crystal  space group  functional  result
rhombohedral Mg$_9$Si$_5$  R$\bar{3}$c  DFT-r2SCAN  elastic constant C$_{11}$ 139 GPa; elastic constant C$_{12}$ 31.6 GPa; elastic constant C$_{13}$ 19.5 GPa; elastic constant C$_{33}$ 140 GPa; elastic constant C$_{44}$ 28.4 GPa; elastic constant C$_{14}$ 3.0 GPa
tetragonal MoCuAl$_2$  P4/mmm  DFT-r2SCAN  elastic constant C$_{11}$ 263 GPa; elastic constant C$_{12}$ 97.6 GPa; elastic constant C$_{13}$ 117 GPa; elastic constant C$_{33}$ 258 GPa; elastic constant C$_{44}$ 112 GPa; elastic constant C$_{66}$ 112 GPa